crystal; space group; case; method; theoretical E_LUMO − E_HOMO [eV]
LaGaSbBi; C2221, No. 20; Te-for-Sb substitution (Te_{Sb}), 25% Te-doped; HSE06; 0.000